Computed values

a-InGaZnO4 at a low density of 5.24 g/cm³, O atom (bonded to 1 In and 2 Ga; 2.97 Å from the defect) at an O vacancy holding one H (charge +1; as H on metal; the missing O was bonded to 2 Ga and 1 Zn; nearest metals Ga at 1.7 Å, Zn at 1.8 Å, Ga at 2.8 Å, Zn at 3.4 Å and Ga at 3.7 Å) by r²SCAN (remark: not checked against measurements; a learned potential made the glass; the structure isn't a minimum in HSE06; includes a lasting rearrangement of the glass; without the cell's charged background, about 0.2 eV higher per unit of positive charge; with the core hole its sign may differ) => initial-state O 1s binding-energy shift (relative to its element's mean in the defect-free film) 0.66 eV, initial-state O 1s binding-energy shift (relative to the same atom without the defect) 0.36 eV
amorphous multicomponent oxide with In, Ga and Zn cations in a mole ratio of 3:1:1, O atom (bonded to 3 In; 3.25 Å from the defect) at interstitial H (charge -1; as H on metal; nearest metals In at 1.8 Å, Ga at 1.8 Å, In at 3.1 Å, Ga at 3.1 Å and In at 3.4 Å) by r²SCAN (remark: not checked against measurements; a learned potential made the glass; usually not the lowest form at this charge; without the cell's charged background, about 0.2 eV higher per unit of positive charge; with the core hole its sign may differ) => initial-state O 1s binding-energy shift (relative to its element's mean in the defect-free film) -0.44 eV, initial-state O 1s binding-energy shift (relative to the same atom without the defect) -0.05 eV
amorphous Ga-Zn-O with Ga:Zn = 5:1, O atom (bonded to 2 Ga; 2.74 Å from the defect) at interstitial H (charge -1; as H on metal; nearest metals Ga at 1.6 Å, Ga at 2.5 Å, Ga at 2.8 Å, Ga at 3.0 Å and Ga at 3.3 Å) by r²SCAN (remark: not checked against measurements; a learned potential made the glass; usually not the lowest form at this charge; without the cell's charged background, about 0.2 eV higher per unit of positive charge; with the core hole its sign may differ) => initial-state O 1s binding-energy shift (relative to its element's mean in the defect-free film) -1.10 eV, initial-state O 1s binding-energy shift (relative to the same atom without the defect) -0.03 eV
amorphous Ga2O3, O atom (bonded to 4 Ga; 3.74 Å from the defect) at an O vacancy holding two H (charge +2; as one H on metal and a hydroxyl; the missing O was bonded to 3 Ga; nearest metals Ga at 1.8 Å, Ga at 1.8 Å, Ga at 2.6 Å, Ga at 3.1 Å and Ga at 3.5 Å) by r²SCAN (remark: not checked against measurements; a learned potential made the glass; without the cell's charged background, about 0.2 eV higher per unit of positive charge; with the core hole its sign may differ) => initial-state O 1s binding-energy shift (relative to its element's mean in the defect-free film) -0.14 eV, initial-state O 1s binding-energy shift (relative to the same atom without the defect) 0.29 eV
amorphous In-Ga-Zn oxide (In:Ga:Zn = 3:2:1), O atom (bonded to 2 In and 1 Ga; 3.64 Å from the defect) at interstitial H (charge -1; as H on metal; nearest metals In at 1.7 Å, Zn at 2.8 Å, In at 3.1 Å, Ga at 3.2 Å and Ga at 3.2 Å) by r²SCAN (remark: not checked against measurements; a learned potential made the glass; usually not the lowest form at this charge; without the cell's charged background, about 0.2 eV higher per unit of positive charge; with the core hole its sign may differ) => initial-state O 1s binding-energy shift (relative to its element's mean in the defect-free film) 0.52 eV, initial-state O 1s binding-energy shift (relative to the same atom without the defect) -0.02 eV
amorphous In-Ga oxide (In:Ga = 1:2), O atom (bonded to 2 In and 1 Ga; 3.87 Å from the defect) at an O vacancy (charge 0; the missing O was bonded to 1 In and 2 Ga; nearest metals Ga at 1.6 Å, Ga at 1.8 Å, In at 2.2 Å, Ga at 3.2 Å and Ga at 3.5 Å) by r²SCAN (remark: not checked against measurements; a learned potential made the glass; with the core hole its sign may differ) => initial-state O 1s binding-energy shift (relative to its element's mean in the defect-free film) -0.15 eV, initial-state O 1s binding-energy shift (relative to the same atom without the defect) -0.43 eV
amorphous In-Ga-Zn oxide (In:Ga:Zn = 1:2:1), O atom (bonded to 2 Ga and 1 Zn; 3.82 Å from the defect) at an O vacancy holding one H (charge +1; as H on metal; the missing O was bonded to 3 Ga; nearest metals Ga at 1.9 Å, Ga at 2.3 Å, Ga at 2.3 Å, Zn at 2.5 Å and Ga at 3.4 Å) by r²SCAN (remark: not checked against measurements; a learned potential made the glass; without the cell's charged background, about 0.2 eV higher per unit of positive charge; with the core hole its sign may differ) => initial-state O 1s binding-energy shift (relative to its element's mean in the defect-free film) 0.08 eV, initial-state O 1s binding-energy shift (relative to the same atom without the defect) 0.02 eV
amorphous multicomponent oxide with In, Ga and Zn cations in a mole ratio of 1:3:2, O atom (bonded to 2 In and 2 Ga; 2.42 Å from the defect) at an O vacancy holding two H (charge 0; as two H on metals; the missing O was bonded to 1 In, 1 Ga and 2 Zn; nearest metals Zn at 1.7 Å, Ga at 1.9 Å, Zn at 2.3 Å, In at 2.4 Å and Zn at 3.5 Å) by r²SCAN (remark: not checked against measurements; a learned potential made the glass; with the core hole its sign may differ) => initial-state O 1s binding-energy shift (relative to its element's mean in the defect-free film) 0.51 eV, initial-state O 1s binding-energy shift (relative to the same atom without the defect) 0.11 eV
amorphous multicomponent oxide with In, Ga and Zn cations in a mole ratio of 1:1:4, O atom (neighbours Zn at 1.83 Å (which has 3 O), Zn at 1.92 Å (4 O), In at 2.12 Å (6 O), Zn at 2.50 Å (5 O); 3.26 Å from the defect) at an O vacancy holding one H (charge +1; as H on metal; the missing O was bonded to 1 In and 2 Zn; nearest metals Zn at 1.8 Å, In at 2.0 Å, Zn at 3.0 Å, Zn at 3.1 Å and Ga at 3.1 Å) by r²SCAN (remark: not checked against measurements; a learned potential made the glass; without the cell's charged background, about 0.2 eV higher per unit of positive charge; with the core hole its sign may differ) => initial-state O 1s binding-energy shift (relative to its element's mean in the defect-free film) 0.12 eV, initial-state O 1s binding-energy shift (relative to the same atom without the defect) 0.47 eV
amorphous multicomponent oxide with In, Ga and Zn cations in a mole ratio of 1:3:6, O atom (bonded to 1 In, 1 Ga and 2 Zn; 3.99 Å from the defect) at interstitial H (charge -1; as a hydroxyl; nearest metals Zn at 2.5 Å, Ga at 2.5 Å, In at 2.6 Å, Zn at 2.6 Å and Zn at 2.9 Å) by r²SCAN (remark: not checked against measurements; a learned potential made the glass; metals trap two of the electrons, and in HSE06 such forms are almost never as stable as charge +1; includes a lasting rearrangement of the glass; without the cell's charged background, about 0.2 eV higher per unit of positive charge; with the core hole its sign may differ) => initial-state O 1s binding-energy shift (relative to its element's mean in the defect-free film) 0.70 eV, initial-state O 1s binding-energy shift (relative to the same atom without the defect) 0.04 eV
amorphous In-Zn oxide (In:Zn = 1:3), O atom (bonded to 4 Zn; 3.54 Å from the defect) at an O vacancy (charge 0; the missing O was bonded to 1 In and 3 Zn; nearest metals Zn at 1.8 Å, Zn at 1.8 Å, Zn at 1.8 Å, In at 2.2 Å and Zn at 3.1 Å) by r²SCAN (remark: not checked against measurements; a learned potential made the glass; includes a lasting rearrangement of the glass; with the core hole its sign may differ) => initial-state O 1s binding-energy shift (relative to its element's mean in the defect-free film) 0.46 eV, initial-state O 1s binding-energy shift (relative to the same atom without the defect) 0.35 eV
amorphous multicomponent oxide with In, Ga and Zn cations in a mole ratio of 2:1:1, O atom (bonded to 2 Ga and 1 Zn; to 1 In, 1 Ga and 1 Zn without the defect; 2.27 Å from the defect) at an O vacancy holding two H (charge +2; as one H on metal and a hydroxyl; the missing O was bonded to 1 In, 1 Ga and 2 Zn; nearest metals In at 1.8 Å, Zn at 2.0 Å, Zn at 2.2 Å, Ga at 2.4 Å and Zn at 3.6 Å) by r²SCAN (remark: not checked against measurements; a learned potential made the glass; without the cell's charged background, about 0.2 eV higher per unit of positive charge; with the core hole its sign may differ) => initial-state O 1s binding-energy shift (relative to its element's mean in the defect-free film) -0.07 eV, initial-state O 1s binding-energy shift (relative to the same atom without the defect) 0.05 eV
amorphous multicomponent oxide with In, Ga and Zn cations in a mole ratio of 10:1:1, O atom (bonded to 3 In; 3.42 Å from the defect) at an O vacancy holding one H (charge +1; as H on metal; the missing O was bonded to 4 In; nearest metals In at 2.2 Å, In at 2.2 Å, In at 2.5 Å, In at 3.1 Å and Zn at 3.4 Å) by r²SCAN (remark: not checked against measurements; a learned potential made the glass; without the cell's charged background, about 0.2 eV higher per unit of positive charge; with the core hole its sign may differ) => initial-state O 1s binding-energy shift (relative to its element's mean in the defect-free film) 0.20 eV, initial-state O 1s binding-energy shift (relative to the same atom without the defect) 0.18 eV
amorphous In-Ga-O with In:Ga = 3:1, O atom (bonded to 3 In and 1 Ga; 2.82 Å from the defect) at an O vacancy holding one H (charge +1; as H on metal; the missing O was bonded to 3 In and 1 Ga; nearest metals In at 2.0 Å, In at 2.2 Å, In at 2.3 Å, Ga at 2.9 Å and In at 3.7 Å) by r²SCAN (remark: not checked against measurements; a learned potential made the glass; without the cell's charged background, about 0.2 eV higher per unit of positive charge; with the core hole its sign may differ) => initial-state O 1s binding-energy shift (relative to its element's mean in the defect-free film) 0.81 eV, initial-state O 1s binding-energy shift (relative to the same atom without the defect) -0.03 eV
amorphous multicomponent oxide with In, Ga and Zn cations in a mole ratio of 4:1:1, O atom (bonded to 3 In and 1 Zn; 2.59 Å from the defect) at an O vacancy holding one H (charge -1; as H on metal; the missing O was bonded to 3 In and 1 Ga; nearest metals In at 2.2 Å, In at 2.2 Å, Ga at 2.6 Å, In at 2.9 Å and In at 3.0 Å) by r²SCAN (remark: not checked against measurements; a learned potential made the glass; metals trap two of the electrons, and in HSE06 such forms are almost never as stable as charge +1; includes a lasting rearrangement of the glass; without the cell's charged background, about 0.2 eV higher per unit of positive charge; with the core hole its sign may differ) => initial-state O 1s binding-energy shift (relative to its element's mean in the defect-free film) 0.84 eV, initial-state O 1s binding-energy shift (relative to the same atom without the defect) 0.28 eV
amorphous In-Ga-Zn oxide (In:Ga:Zn = 1:1:2), O atom (bonded to 1 Ga and 3 Zn; 3.65 Å from the defect) at an O vacancy holding two H (charge +2; as one H on metal and a hydroxyl; the missing O was bonded to 2 In and 2 Zn; nearest metals In at 2.0 Å, Zn at 2.5 Å, In at 2.8 Å, Zn at 3.1 Å and Zn at 3.5 Å) by r²SCAN (remark: not checked against measurements; a learned potential made the glass; without the cell's charged background, about 0.2 eV higher per unit of positive charge; with the core hole its sign may differ) => initial-state O 1s binding-energy shift (relative to its element's mean in the defect-free film) 0.34 eV, initial-state O 1s binding-energy shift (relative to the same atom without the defect) 0.12 eV
amorphous multicomponent oxide with In, Ga and Zn cations in a mole ratio of 5:1:6, O atom (bonded to 2 In and 1 Zn; to 1 In and 2 Zn without the defect; 2.61 Å from the defect) at interstitial H (charge -1; as H on metal; nearest metals Zn at 1.7 Å, Zn at 1.7 Å, Zn at 1.8 Å, In at 2.9 Å and Zn at 3.3 Å) by r²SCAN (remark: not checked against measurements; a learned potential made the glass; usually not the lowest form at this charge; includes a lasting rearrangement of the glass; without the cell's charged background, about 0.2 eV higher per unit of positive charge; with the core hole its sign may differ) => initial-state O 1s binding-energy shift (relative to its element's mean in the defect-free film) -0.10 eV, initial-state O 1s binding-energy shift (relative to the same atom without the defect) -0.34 eV
amorphous Ga-Zn-O with Ga:Zn = 1:5, O atom (of a hydroxyl; neighbours Ga at 1.89 Å (which has 4 O), Zn at 1.96 Å (4 O); H at 0.988 Å; 0.99 Å from the defect) at interstitial H (charge +1; as a hydroxyl; nearest metals Ga at 2.3 Å, Zn at 2.6 Å, Ga at 2.7 Å, Zn at 2.9 Å and Zn at 3.1 Å) by r²SCAN (remark: not checked against measurements; a learned potential made the glass; without the cell's charged background, about 0.2 eV higher per unit of positive charge; with the core hole its sign may differ) => initial-state O 1s binding-energy shift (relative to its element's mean in the defect-free film) 0.27 eV, initial-state O 1s binding-energy shift (relative to the same atom without the defect) 0.72 eV
amorphous multicomponent oxide with In, Ga and Zn cations in a mole ratio of 4:2:3, O atom (neighbours Ga at 1.87 Å (which has 4 O), In at 2.13 Å (4 O), In at 2.28 Å (6 O), In at 2.40 Å (6 O); H at 2.15 Å; 2.15 Å from the defect) at an O vacancy holding one H (charge -1; as H on metal; the missing O was bonded to 2 In and 2 Ga; nearest metals In at 1.5 Å, Zn at 1.7 Å, In at 2.3 Å, Ga at 2.8 Å and Ga at 3.7 Å) by r²SCAN (remark: not checked against measurements; a learned potential made the glass; metals trap two of the electrons, and in HSE06 such forms are almost never as stable as charge +1; without the cell's charged background, about 0.2 eV higher per unit of positive charge; with the core hole its sign may differ) => initial-state O 1s binding-energy shift (relative to its element's mean in the defect-free film) -0.04 eV, initial-state O 1s binding-energy shift (relative to the same atom without the defect) -0.41 eV
amorphous In-Ga-Zn oxide (In:Ga:Zn = 3:1:2), O atom (bonded to 2 In and 1 Zn; to 3 In without the defect; 3.90 Å from the defect) at an O vacancy (charge +2; the missing O was bonded to 2 In and 1 Zn; nearest metals Zn at 2.0 Å, In at 2.3 Å, In at 2.6 Å, Ga at 3.2 Å and Zn at 3.3 Å) by r²SCAN (remark: not checked against measurements; a learned potential made the glass; without the cell's charged background, about 0.2 eV higher per unit of positive charge; with the core hole its sign may differ) => initial-state O 1s binding-energy shift (relative to its element's mean in the defect-free film) -0.59 eV, initial-state O 1s binding-energy shift (relative to the same atom without the defect) -0.11 eV
amorphous Ga-Zn-O with Ga:Zn = 1:1, O atom (bonded to 1 Ga and 2 Zn; 3.70 Å from the defect) at interstitial H (charge -1; as H on metal; nearest metals Zn at 1.7 Å, Zn at 1.8 Å, Ga at 2.5 Å, Zn at 3.1 Å and Ga at 3.3 Å) by r²SCAN (remark: not checked against measurements; a learned potential made the glass; usually not the lowest form at this charge; without the cell's charged background, about 0.2 eV higher per unit of positive charge; with the core hole its sign may differ) => initial-state O 1s binding-energy shift (relative to its element's mean in the defect-free film) -0.36 eV, initial-state O 1s binding-energy shift (relative to the same atom without the defect) -0.05 eV
amorphous multicomponent oxide with In, Ga and Zn cations in a mole ratio of 5:1:3, O atom (bonded to 2 In and 1 Ga; 3.04 Å from the defect) at interstitial H (charge -1; as a hydroxyl; nearest metals Ga at 2.4 Å, Ga at 2.5 Å, In at 2.6 Å, Zn at 3.0 Å and In at 3.1 Å) by r²SCAN (remark: not checked against measurements; a learned potential made the glass; it may ionize in a larger cell; metals trap two of the electrons, and in HSE06 such forms are almost never as stable as charge +1; includes a lasting rearrangement of the glass; without the cell's charged background, about 0.2 eV higher per unit of positive charge; with the core hole its sign may differ) => initial-state O 1s binding-energy shift (relative to its element's mean in the defect-free film) 0.06 eV, initial-state O 1s binding-energy shift (relative to the same atom without the defect) 0.18 eV
amorphous In2O3, O atom (bonded to 3 In; 3.57 Å from the defect) at interstitial H (charge +1; as a hydroxyl; nearest metals In at 2.7 Å, In at 2.8 Å, In at 3.1 Å, In at 3.2 Å and In at 3.2 Å) by r²SCAN (remark: not checked against measurements; a learned potential made the glass; includes a lasting rearrangement of the glass; without the cell's charged background, about 0.2 eV higher per unit of positive charge; with the core hole its sign may differ) => initial-state O 1s binding-energy shift (relative to its element's mean in the defect-free film) 0.34 eV, initial-state O 1s binding-energy shift (relative to the same atom without the defect) 0.20 eV
amorphous In-Zn-O with In:Zn = 1:5, O atom (bonded to 1 In and 2 Zn; 3.93 Å from the defect) at interstitial H (charge +1; as a hydroxyl; nearest metals Zn at 2.4 Å, Zn at 2.5 Å, Zn at 2.5 Å, Zn at 2.6 Å and Zn at 2.7 Å) by r²SCAN (remark: not checked against measurements; a learned potential made the glass; includes a lasting rearrangement of the glass; without the cell's charged background, about 0.2 eV higher per unit of positive charge; with the core hole its sign may differ) => initial-state O 1s binding-energy shift (relative to its element's mean in the defect-free film) -0.31 eV, initial-state O 1s binding-energy shift (relative to the same atom without the defect) -0.02 eV
amorphous multicomponent oxide with In, Ga and Zn cations in a mole ratio of 2:1:2, O atom (neighbours In at 2.11 Å (which has 6 O), In at 2.11 Å (6 O), In at 2.14 Å (5 O); 3.44 Å from the defect) at interstitial H (charge -1; as H on metal; nearest metals In at 1.9 Å, In at 2.0 Å, Zn at 3.1 Å, Zn at 3.2 Å and In at 3.3 Å) by r²SCAN (remark: not checked against measurements; a learned potential made the glass; the structure isn't a minimum in HSE06; usually not the lowest form at this charge; without the cell's charged background, about 0.2 eV higher per unit of positive charge; with the core hole its sign may differ) => initial-state O 1s binding-energy shift (relative to its element's mean in the defect-free film) -0.44 eV, initial-state O 1s binding-energy shift (relative to the same atom without the defect) -0.29 eV
amorphous In-Zn-O with In:Zn = 1:1, O atom (bonded to 2 In and 2 Zn; 3.44 Å from the defect) at interstitial H (charge -1; as H on metal; nearest metals In at 1.8 Å, Zn at 2.3 Å, Zn at 2.6 Å, Zn at 2.7 Å and In at 3.2 Å) by r²SCAN (remark: not checked against measurements; a learned potential made the glass; usually not the lowest form at this charge; without the cell's charged background, about 0.2 eV higher per unit of positive charge; with the core hole its sign may differ) => initial-state O 1s binding-energy shift (relative to its element's mean in the defect-free film) -0.36 eV, initial-state O 1s binding-energy shift (relative to the same atom without the defect) 0.09 eV